Calculated properties

ScAuAl (space group P6_3mc, No. 186) | LAK | mean density of states in a window of roughly ±0.2 eV centred on EF 0.450 states/eV per atom
In3AlN4 (space group R-3m) | WC | electron effective mass m* 0.12 m0
NaPCO (space group R3m, No. 160) | PBEsol | E_f -0.46 eV/atom
NaCl-type magnesium selenide, +3% uniaxial deformation along [110] | PET-MAD-S 1.6 (machine-learned potential) | energy difference ΔE with respect to the unstrained lattice 6.032 meV/atom | longitudinal stress in uniaxial tension (+) or compression (−) 3.086 GPa
Ca3NSb (space group Pm-3m) | PBEsol | lattice parameter along the a axis 4.811 angstrom | mass per unit volume 3.818 g cm⁻³ | mean nearest-neighbor separation 2.605 angstrom | smallest first-neighbour distance of calcium 2.405 angstrom | d_max from Ca to its first coordination shell 2.405 angstrom [experimental value: a = 4.854 Å (cubic antiperovskite)]
CsLaS2 (space group R-3m, No. 166) | PBEsol | atomic volume 31.6 Å3/atom
rock-salt ScAs (space group Fm-3m), at 15 GPa | LDA (remark: without LO-TO splitting) | ω_max(Γ) 318 cm^-1
PtCu2 (space group Fd-3m, No. 227) | PET-OMAD-S (machine-learned potential) | vL (polycrystal) 4.459 km/s | shear sound speed (polycrystalline) 2.095 km/s | θD from elastic constants 303.3 K